Simulation summary

HfTeSe [P3m1] was studied in r2SCAN+D3, where its net magnetization equals 0.00 μB per atom.
Within DFT (PBE), Fe2CoRh [F-43m, No. 216] is found to have a highest magnetic moment on any atom of 2.85 Bohr magnetons, a Js of 1.95 T, an abs(P(EF)) of 74 % and an energy of the lowest non-ferromagnetic order relative to the ferromagnetic state of 118 meV per magnetic atom.
CsVCl3 [P63/mmc] was studied in r2SCANh, where its energy gap at the r²SCANh level equals 3.97 eV and its offset of the lowest direct bandgap above the fundamental bandgap with the r2SCANh hybrid functional equals 0.00 eV.
Within r2SCAN+rVV10, Tl2TeCl4 [P4/mmm, No. 123] is found to have a net magnetization of 0.00 μB per atom.
Li4GeO4 [Cmcm] was studied in HSE06 hybrid DFT, where its calculated energy band gap equals 6.21 eV.
ordered Cs0.5Rb0.5 [Fm-3m, No. 225] was studied in DFT (PBE), where its formation energy from the elements equals 0.09 eV per atom.
Within r2SCAN+U, cobaltkieserite (CoSO4·H2O) is found to have a highest magnetic moment on any atom of 2.63 Bohr magnetons, a Js of 0.00 T and an energy of the lowest non-ferromagnetic order relative to the ferromagnetic state of -6 meV per magnetic atom.
Within HSE06 hybrid DFT, iron(II,III) oxide (Fe3O4) [C2/m, No. 12] is found to have an electronic band gap at the HSE06 level of 0.71 eV.
Rb2PdBrF3 [Amm2, No. 38] was studied in r2SCAN meta-GGA, where its net magnetization equals 0.00 μB per atom.
Within DFT (PBE), Li2BeCl4 [Ama2] is found to have a formation energy from the elements of -1.67 eV per atom. As measured, Li2BeCl4 (phase not stated) has a formation enthalpy of -1320 kJ/mol (298 K).
Within DFT (PBE), ErMoB3 [P21/m, No. 11] (spin-unpolarized) is found to have a formation energy from the elements of -0.65 eV per atom.
LiPF6 [P42/mcm] was studied in HSE06 hybrid DFT, where its calculated energy band gap equals 9.79 eV.